Simulation summary

Formula & System & Method & Remark & Proportion of the ionic dielectric response along c arising from the soft phonon \\
\hline
perovskite SrTiO$_{3}$:Y,F (1 Y_Ti + 1 F_O per 8 f.u.) & most stable configuration found, fully relaxed, P1 symmetry, pseudocubic a ≤ b ≤ c & DFT (LDA) & the same calculation in r2SCAN+rVV10 missed its lab check; the cell is polar, so this may be a frozen ferroelectric's response; omits the quantum motion that keeps real SrTiO3 non-polar & 0.22 \\